Calculated properties

crystal	case	functional	remark	initial-state O 1s binding-energy shift (relative to its element's mean in the defect-free film) [eV]	initial-state O 1s binding-energy shift (relative to the same atom without the defect) [eV]
amorphous In-Ga oxide (In:Ga = 2:1)	O atom (bonded to 3 In and 1 Ga; 3.75 Å from the defect) at an O vacancy holding one H (charge +1; as H on metal; the missing O was bonded to 4 In; nearest metals In at 2.1 Å, In at 2.1 Å, In at 2.4 Å, In at 2.5 Å and Ga at 3.4 Å)	r²SCAN	not checked against measurements; a learned potential made the glass; without the cell's charged background, about 0.2 eV higher per unit of positive charge; with the core hole its sign may differ	0.46	-0.01